Computed values

| compound | symmetry | system | method | volume [Å^3/atom] |
|---|---|---|---|---|
| InAlPAs | R3m, #160 | biaxial ε_∥ = +0.5%, (0001) plane | DFT (PBEsol) | 24.3 |
| MgCd2SeSTe | Cm, #8 | - | PET-OMAD-S (machine-learned potential) | 28.2 |
| LiPbNO | R3m, #160 | - | PET-OMat-S (machine-learned potential) | 15.1 |
| TiGeO4 | I-4m2, #119 | biaxial ε_∥ = +2%, (001) plane | DFT (PBEsol) | 11.3 |
| Mo6AlGe | Pm-3, #200 | - | PET-OMat-S (machine-learned potential) | 15.2 |
| Zn8SeTe7 | P-4m2 | - | DFT (PBEsol) | 27.2 |
| Ca2Sn3O8 | C2/m, #12 | -2% uniaxial deformation along [010] | rigid-ion Morse (force field) | 13.8 |
| Li2TiN2 | P-3m1, #164 | - | r²SCAN+D3(BJ)-ATM | 8.6 |